We ran DFT (PBEsol) on arsenic substituting for phosphorus (As_P) (site 3 of 5) in ordered Ga₀.₂Al₀.₈P (Cm, monoclinic) (1 in every 15 substituted) and found that its substitution energy is 0.30 eV. When hafnium substituting for titanium (Hf_Ti) in anatase (titanium dioxide) (1 in every 10 substituted) is calculated with DFT (PBEsol), the a is 3.792 Å, the cell length c is 9.675 Å, the avg. dopant–NN distance (6 neighbors) is 2.042 Å and the per-atom volume change ΔV/V0 is 2.158 %. We ran r2SCAN meta-GGA on Si₃Ge₂Sn (P3m1, trigonal) (remark: doubtful: the gap is so narrow that the bands may be inverted) and found that its conduction-band effective mass is 0.07 m0. When SbAs₇ (Pm, monoclinic) is calculated with PBE+D3(BJ), the a is 6.676 Å, the lattice parameter b is 3.851 Å and the cell length c is 7.198 Å. When CdHgZn₂P₂BrCl (Cm, monoclinic) is calculated with DFT (PBEsol), the calculated band-gap energy is 1.24 eV. When the (11-20) surface of Ga2NP (P3m1) (5.3 Å film) is calculated with DFT (PBE), the surface energy σ is 0.55 J m⁻². When neutral phosphorus on the gallium site (P_Ga) (site 2 of 4) in Al₂Ga₄P₃As₃ (P1, triclinic) (36-atom cell, chemical potentials of the pure elements) is calculated with DFT-LDA (remark: doubtful: it includes the strain energy of another functional's geometry), the formation enthalpy is 2.50 eV. When a (001)-oriented surface of Nb₂W (Fmmm, orthorhombic) (slab thickness = 6.9 Å) is calculated with DFT (PBEsol), the electron work function is 4.61 eV. When Zn5S2Se2Te (Imm2) is calculated with optB88-vdW, the calculated minimum direct band gap is 1.082 eV. When a sheet of GaS (R-3m) (4 layers) is calculated with PBE+D3(BJ), the mean NN distance is 2.344 Å, the thickness t measured between outermost atomic centres is 27.65 Å and the mean interlayer d-spacing is 7.676 Å. We ran DFT (PBE) on ordered Si₀.₅Ge₀.₁Sn₀.₄ (P1, triclinic) and found that its average volume per atom is 26.4 Å^3/atom. When a two-dimensional structure of Ti₂Mo₂TeSe₇ is calculated with DFT (PBE), the formation energy per atom is -0.72 eV/atom. In the lab, Mg2Cu (Fddd) shows a formation enthalpy of -28.8 kJ/mol, or -0.0995 eV/atom (298 K). When Mg₂Cu (Fddd, orthorhombic) is calculated with DFT (PBEsol), the formation energy per atom is -0.10 eV/atom. When TaNbN2 (Pmm2) (under -1% of biaxial strain in the (010) plane ({11-20} on the underlying hexagonal axes)) is calculated with DFT (PBEsol), the DOS near EF (about ±0.4 eV) is 0.097 states/eV per atom. We ran DFT (PBE) on a (110)-oriented surface of ordered CuHg₀.₅Zn₀.₅ (Pmmm, orthorhombic) (slab thickness = 8.6 Å) (remark: doubtful: it includes the strain energy of another functional's geometry) and found that its surface energy σ is 0.65 J m⁻². We ran LAK on a neutral Ta vacancy in HfTa2Ge6 (C222) (36-atom cell) and found that its DOS near EF (about ±0.4 eV) is 0.276 states/eV per atom. When CdSn₅O₆ (Pmm2, orthorhombic) is calculated with r2SCAN+D3(BJ), the formation energy per atom is -1.33 eV/atom. We ran PET-OMAD-S (machine-learned potential) on Zr substituting for Ti in Ti6Ir7Al16 (Fm-3m) (1 in 6) and found that its substitution energy is -0.45 eV. When a (001)-oriented surface of MnP-type nickel monosilicide (slab thickness = 5.5 Å) is calculated with DFT (PBE) (remark: doubtful: it includes the strain energy of another functional's geometry), the surface energy σ is 1.92 J m⁻². We ran DFT (PBEsol) on the (010) surface of RuGeO4 (Cmmm) (12.7 Å film) and found that its surface energy σ is 1.41 J m⁻². Measurements on Nb2O5 (phase not stated) find an ionisation energy of 7.79 eV. When a (110)-oriented surface of R-niobium pentoxide (slab thickness = 3.7 Å) is calculated with DFT (PBEsol), the ionization potential (IP) is 6.78 eV. When a two-dimensional structure of arsenic triselenide (As₂Se₃) (C2/m, monoclinic) (1L nanosheet) is calculated with MACE-MPA-0+D3(BJ) (machine-learned potential), the cleavage energy Ecl is 0.36 J m⁻². We ran DFT (PBEsol) on the (100) surface of FeCoB2 (Pmn21) (4.5 Å film) and found that its net spin moment is 0.35 μB per atom. We ran DFT-LDA on neutral interstitial tin (Snᵢ) in MgSnO₂ (Pm, monoclinic) (24-atom cell, chemical potentials of the pure elements) (remark: doubtful: it includes the strain energy of another functional's geometry) and found that its formation enthalpy is 1.43 eV. When Al₂InN₃ (P-3m1, trigonal) is calculated with HSE06 hybrid DFT, the calculated band-gap energy is 3.66 eV. We ran DFT (PBE) on a (001)-oriented surface of C49-titanium disilicide (slab thickness = 5.3 Å) and found that its DOS near EF (about ±0.2 eV) is 0.451 states/eV per atom. We ran HSE06@PBE on a two-dimensional structure of In₃Se₂S (Cm, monoclinic) (1L nanosheet) and found that its ionization potential (IP) is 6.56 eV. We ran DFT (PBEsol) on Ru3RhCo2Al6 (Cmmm) and found that its formation energy per atom is -0.70 eV/atom. When the (100) surface of HfSnO4 (Cmmm) (3.4 Å film) is calculated with SevenNet-0+D3(BJ) (machine-learned potential), the surface energy σ is 1.64 J m⁻². When the (001) surface of AuGa (Pnma) (12.9 Å film) is calculated with DFT (PBEsol), the electron work function is 4.37 eV. When a (001)-oriented surface of CrB-type strontium monosilicide (slab thickness = 8.1 Å) is calculated with PET-OMAD-S (machine-learned potential), the surface energy σ is 0.71 J m⁻². We ran rVV10 on Ge2SSe (Pmc21) and found that its orientationally averaged effective hole mass (harmonic average) is 0.552 m0.